First-principles data

compound & symmetry & system & method & remark & result \\
\hline
indium(III) arsenide & - & Cd$_{In}$, charge -1, no free-carrier scattering, 1e20 defects/cm³ & r2SCAN + T-matrix and Boltzmann transport & this method missed its lab check on dopants that give free carriers; the defect's scattering is probably a little low; the host's gap nearly or wholly closes in this functional & average defect scattering rate of 0.5 THz phonons from the force-constant difference alone 0.018 ns⁻¹; average defect scattering rate of 1 THz phonons from the force-constant difference alone 0.86 ns⁻¹; average defect scattering rate of 1.5 THz phonons from the force-constant difference alone 26 ns⁻¹; average defect scattering rate of 2 THz phonons from the force-constant difference alone 19 ns⁻¹ \\
zincblende Ge$_{0.5}$Si$_{0.5}$ & F$\bar{4}$3m, no. 216 & Au$_{Ge}$, ordered model, charge +1, no free-carrier scattering, 1e20 defects/cm³ & HSE06 (partly with r2SCAN force constants) + T-matrix and Boltzmann transport & the same calculation in r2SCAN missed its lab check on dopants that give free carriers; rough, as its electronic state depends on the k-points; the real, disordered material conducts heat much less well; rough, as an atom is too loosely held to be harmonic; the force constants are rough & average defect scattering rate of 0.5 THz phonons from the force-constant difference alone 34 ns⁻¹; average defect scattering rate of 1 THz phonons from the force-constant difference alone 170 ns⁻¹; average defect scattering rate of 1.5 THz phonons from the force-constant difference alone 59 ns⁻¹; average defect scattering rate of 2 THz phonons from the force-constant difference alone 44 ns⁻¹; average defect scattering rate of 3 THz phonons from the force-constant difference alone 92 ns⁻¹; average defect scattering rate of 4 THz phonons from the force-constant difference alone 90 ns⁻¹ \\